Compound; Case; Functional; Remark; gas-phase electronic energy term in the Gibbs free energy barrier ΔG‡ at 25 °C [kJ/mol]; Solvation contribution to the Gibbs free energy of activation (implicit solvent, 25 °C) [kJ/mol]; Zero-point component ΔE_ZPE of the Gibbs activation energy at 25 °C [kJ/mol]; Thermal enthalpy contribution to the Gibbs free energy of activation at 25 °C [kJ/mol]; Contribution of the entropy of activation to ΔG‡ at 25 °C (−TΔS‡) [kJ/mol]
reaction of the F⁻ ion with SiH(SiH3)F-H (a cluster model of Si) in water that breaks the Si-H bond; 3 extra explicit H2O, [etchant] = 1 M, associative pathway; ωB97M-V/SMD//B3LYP-D4; this method missed its lab check; 103.7; 5.0; -14.8; -1.0; -1.1
aqueous Si-Si bond oxidation by H2O2 with added HF in the Si(SiH3)2F-SiH3 cluster used to model silicon; microsolvated by 3 additional waters, 1 M etchant with its components preassociated, oxidation via a stepwise route; ωB97M-V/SMD//B3LYP-D4; this method missed its lab check; 61.6; -27.8; 0.5; 0.4; 53.1
aqueous In(OH)2(H2O)-PH2 + OH⁻ reaction (In–P cleavage, InP cluster model); extra explicit H2O: 3, etchant: 1 mol/L, reaction type: hydrolysis; ωB97M-V/SMD//B3LYP-D4; "this method missed its lab check; the metal has fewer neighbors than in many solids, so may react far more easily than its film; the metal may hold too few waters; ωB97M-V's barriers on metals are below measured ones"; 109.4; -1.4; -4.7; -0.6; 1.3
splitting of the silicon model compound SiH(SiH3)2-SiH3 at the Si-Si bond by the F⁻ anion in water; 3 extra explicit H2O, [etchant] = 1 M, associative pathway; ωB97M-V/SMD//B3LYP-D4; this method missed its lab check; -26.5; 85.6; -5.1; -1.5; 57.2